Computed values

| compound | space group | functional | linear coefficient of the valence edge's spin splitting in HSE06 [eV Å] | overall share of the conduction edge's spins on one axis in HSE06 [%] | excess of the least direct gap over the band gap with spin-orbit coupling in HSE06 [eV] | overall share of the valence edge's spins on one axis in HSE06 [%] | valley splitting of the valence edge in HSE06 [meV] |
|---|---|---|---|---|---|---|---|
| WSeBr$_{4}$ | I4, #79 | HSE06 with spin-orbit coupling | 0.24 | 50 | 0.12 | 36 | 0.000 |
| antimony(III) fluoride | Ama2, #40 | HSE06 with spin-orbit coupling | 0.18 | 100 | 0.21 | 69 | 0.000 |